Calculated properties

Compound & Space group & Functional & Cell volume per atom [Å^3/atom] \\
\hline
ZrPdCu4 & F-43m & OFR2 & 13.3 \\
Ta$_{5}$Rh & P4/mmm & PBEsol & 16.9 \\